wurtzite-stannite Cu2HgSiS4, iron substitutional on mercury (FeHg), 1 out of 4 / HSE06 / substitution energy E_sub -1.2 eV
Ga4Al3AsSb6 (Cm) / SOGGA / calculated HOMO-LUMO energy gap ΔEHL 0.000 eV
La2ZnGe (Fm-3m), potassium substitutional on lanthanum (KLa), 1 out of 16 / PET-OMat-S (machine-learned potential) / substitution energy E_sub 1.6 eV
Li2CuPS4 (Aem2) / HSE06 / calculated bandgap energy 3.3 eV
WMo5Ir4Pt2 (Pmm2) / HSE06 / mean density of states in a window of roughly ±0.4 eV centred on EF 0.493 states/eV per atom
Nb5Pd4As4 (I4/m), (1 1 0) surface plane, 14.8 Å thick layer / HSE06 (remark: doubtful: it includes the strain energy of another functional's geometry) / E_surf 1.4 J m-2
ZrTiS2Se2 (Cm) / HISS / calculated bandgap energy 1.0 eV
RhGe4 (P3121), (10-10) surface plane, 14.3 Å thick layer / r²SCAN+rVV10 / calculated bandgap energy 0.0 eV [experimental value: bulk RhGe4 (hexagonal, P3121): band gap 0 eV (a metal, no gap)]
WMoCrC3 (P3m1), (11-20) surface plane, 5.7 Å thick layer / HSE06 / calculated bandgap energy 0.0 eV
Ti2Rh (I4/mmm), antimony substitutional on titanium (SbTi), doped with 10% antimony / PBEsol / mean density of states in a window of roughly ±0.4 eV centred on EF 0.695 states/eV per atom
LaFeAl2O6 (R3) / optB88-vdW (remark: not the ground state) / calculated largest spacing between adjacent energy levels near the Fermi level 0.714 eV / calculated HOMO-LUMO energy gap ΔEHL 0.714 eV
Ti2GaC MAX phase (P63/mmc), (10-10) surface plane, 13.2 Å thick layer / HSEsol / work function 3.8 eV
SnGe10Si (P3m1), neutral silicon antisite on the tin site (SiSn), 48-atom supercell, referenced to the pure elements / LDA / formation enthalpy -0.2 eV
mullite-type Bi2Fe4O9, magnesium substitutional on bismuth (MgBi), 1 out of 4 / r2SCAN (remark: not the ground state) / lattice constant a 8.084 Å / unit-cell parameter b 8.242 Å / unit-cell edge length c 6.070 Å / ⟨dNN⟩ (dopant site, 4-fold coordination) 2.007 Å / ΔV/V (per-atom volumes) -1.731 %
Mg4RhCu (I422) / PET-MAD-S 1.6 (machine-learned potential) / E_f -0.3 eV/atom
BaRhCu2 (R-3m), (11-20) surface, 8.5 Å film / rev-vdW-DF2 / work function 3.5 eV